Formula & Symmetry & Functional & Result \\
\hline
CaFeScO$_{4}$ & Pnma, #62 & r²SCAN+U & maximum magnetic moment on an individual atom 3.72 μB; saturation magnetisation μ_0M_s 0.00 T; lowest energy among non-FM spin configurations, referenced to FM -7 meV per magnetic atom \\
Zr$_{4}$Mn & I4/m, #87 & DFT-r2SCAN & maximum magnetic moment on an individual atom 3.20 μB; saturation magnetisation μ_0M_s 0.00 T; absolute DOS spin polarization at E$_{F}$ 0.00 %; lowest energy among non-FM spin configurations, referenced to FM -32 meV per magnetic atom \\